First-principles data

Within HSEsol, a RuNi(11-20) slab (P3m1, No. 156) (5.2 Å thick) (remark: doubtful) is found to have a work function of 4.42 eV.

Within PBEsol, Cu4MoSO10 (Cm, No. 8) is found to have an energy of formation of -1.13 eV/atom.

A neutral V(Hf) center (next to 3 N) in Hf8Ga2C3N3 (P-3m1, No. 164) (48-atom supercell) was studied in r2SCAN, where its mean outward shift of the defect site's first shell of neighbours equals 0.110 Å and its largest shift of a host atom equals 0.466 Å.

a LaZnNiGe2(100) slab (I-4m2, No. 119) (4.1 Å thick) was studied in HSE06 (remark: doubtful: it includes the strain energy of another functional's geometry), where its surface energy equals 1.25 J/m2.

Within LDA, Ga4NAs3 (Amm2, No. 38) is found to have a density of states within about 0.4 eV of the Fermi level of 0.140 states/eV per atom.

Within LDA, a 2D sheet of Cu2Te (Cmcm, No. 63) (1L) is found to have a density of states within about 0.2 eV of the Fermi level of 0.498 states/eV per atom.

a L10 AuCu(101) slab (P4/mmm, No. 123) (19.9 Å thick) was studied in WC, where its calculated band gap equals 0.00 eV.

Within PBEsol, a BeCuGaSe3(010) slab (Cm, No. 8) (7.7 Å thick) is found to have an ionization energy of 5.30 eV.

A neutral V(Si) center (site 2 of 4) in NbW3Si8 (P4/mmm, No. 123) (48-atom cell, μ_i = μ_i(pure element)) was studied in PBEsol, where its defect formation energy equals 3.00 eV.

Within HSE06, a scheelite-type CsTcO4(001) slab (10.4 Å thick) is found to have a surface energy of 0.10 J/m2.

a ScPdGa(11-20) slab (P-6m2, No. 187) (10.9 Å thick) was studied in HSEsol, where its density of states within about 0.2 eV of the Fermi level equals 0.460 states/eV per atom.

a CsK2Br3(010) slab (Immm, No. 71) (6.9 Å thick) was studied in HISS, where its electron affinity equals 1.14 eV.

A neutral V(Al) center (site 1 of 2) in ordered Al2Zr0.5Ti0.5O5 (Amm2, No. 38) (48-atom supercell) was studied in HSE06, where its mean outward shift of the defect site's first shell of neighbours equals 0.166 Å and its largest shift of a host atom equals 0.342 Å.

An Ag(Zr) center in rock salt ZrN (on 1 of 27 sublattice sites) was studied in HSE06, where its density of states within about 0.4 eV of the Fermi level equals 0.236 states/eV per atom.

The (11-20) surface of LaPdP (P63/mmc) (4.2 Å film) was studied in SG4 (remark: doubtful: it includes the strain energy of another functional's geometry), where its surface energy equals 1.35 J/m2.

A Pd(Ag) center in Nb2MoRu4Ag (P4/mmm, No. 123) (on 1 of 4 sublattice sites) was studied in rev-vdW-DF2 (remark: doubtful: it includes the strain energy of another functional's geometry), where its substitution energy equals -0.73 eV.

Within SevenNet-0 (machine-learned potential), a Hf(W) center in Ta2WN3 (P3, No. 143) (on 1 of 6 sublattice sites) is found to have a substitution energy of -2.79 eV.

A Te(Cl) center (site 1 of 2) in FrAuCl3 (I4/mmm, No. 139) (on 1 of 24 sublattice sites) was studied in HSE06 (remark: doubtful: the cells may be in different spin or electronic states, so their differences needn't come from the stated change), where its calculated widest gap near the Fermi level equals 0.785 eV, its calculated gap between filled and empty levels equals 0.000 eV and its largest spin moment on one atom equals 0.733 μB.

Within PBEsol, the (11-20) surface of BaCu2Si (P63/mmc) (10.3 Å film) is found to have a surface energy of 0.96 J/m2.

Within HSE06, an Au(Co) center in CoPd2Al3 (P4/mmm, No. 123) (on 1 of 4 sublattice sites) is found to have a density of states within about 0.4 eV of the Fermi level of 0.239 states/eV per atom, a spin polarisation near the Fermi level of -13.05 % and a largest spin moment on one atom of 1.713 μB.

A neutral Rh(W) center (site 2 of 2) in WIr2Rh (Amm2, No. 38) (32-atom supercell) was studied in rMS-RPBEl, where its density of states within about 0.4 eV of the Fermi level equals 0.738 states/eV per atom.

A Se(As) center (next to 4 Al) in ordered Ga0.6Al0.4As0.6Sb0.4 (C2, No. 5) (on 1 of 9 sublattice sites) was studied in PBEsol (remark: doubtful), where its substitution energy equals 0.18 eV.

Within PBEsol, an ordered Hf0.5Zr0.5TiAs(100) slab (I4mm, No. 107) (7.5 Å thick) is found to have a work function of 3.82 eV.

Sr2SnO4 (Cmce) was studied in HSE06+BSE, where its refractive index at 589 nm with excitons equals 2.025.

A neutral O(i) center in Ba2SrAu6 (P-31m, No. 162) (27-atom cell, μ_i = μ_i(pure element)) was studied in LDA (remark: doubtful: it includes the strain energy of another functional's geometry), where its defect formation energy equals -2.71 eV.

Within HSE06, a BaGeAs2(110) slab (I-42d, No. 122) (15.8 Å thick) is found to have an ionization energy of 3.95 eV.

Mn5B2Ge (I4/mcm, No. 140) was studied in r2SCAN, where its energy of formation equals -0.27 eV/atom.

AlB2SbAs2 (Cm, No. 8) was studied in PBEsol, where its volume equals 17.3 Å³/atom.

Ca3Y3P3Te2S (Cm, No. 8) was studied in r2SCAN, where its hole mass (harmonic mean over directions) equals 0.434 m_e, its shear modulus (Hill average) equals 42.29 GPa, its Young's modulus (Hill average) equals 103.1 GPa, its energy of mixing from CaYPTe and CaYPS in the R3m structure equals 23.72 meV/atom, its Poisson's ratio (Hill average) equals 0.218 and its longitudinal speed of sound in a polycrystal equals 5.374 km/s.

Within r2SCAN, a neutral V(Ti) center (8-fold site) in Ti5WMn4 (P4/mmm, No. 123) (40-atom cell, μ_i = μ_i(pure element)) (remark: doubtful: the cells may be in different spin or electronic states, so their differences needn't come from the stated change) is found to have a defect formation energy of 1.16 eV.

Within PBEsol, Fe8GaSn5Ge2 (I4/mmm, No. 139) is found to have a volume of 13.5 Å³/atom.

Within DD-RSH-CAM, an Au(Ge) center in MgGeO3 ilmenite (on 1 of 14 sublattice sites) is found to have a calculated gap between filled and empty levels of 4.453 eV, a net spin moment of the cell of 1 μB and a largest spin moment on one atom of 0.407 μB.